{"compound": "NbTaLuLaO₈", "space_group": "P2", "system": "+2% biaxial strain in the (010) plane, other dimensions held", "method": "PBEsol", "orientationally averaged effective hole mass (harmonic average) [mₑ]": 2.007, "E(ε) − E(0) [meV/atom]": 11.67, "mean in-plane stress (negative in compression) [GPa]": 7.520}
{"compound": "Fe₂AsCl", "system": "two-dimensional (2D) nanosheet", "method": "PBEsol", "remark": "doubtful", "E_vac − EF [eV]": 5.3}
{"compound": "MgMnBi", "space_group": "F-43m", "method": "optB86b-vdW", "formation energy [eV/atom]": 0.2}
{"compound": "ZrAl₂BaO₆", "space_group": "R32", "system": "at 12 GPa", "method": "r2SCAN", "calculated direct band gap [eV]": 3.538}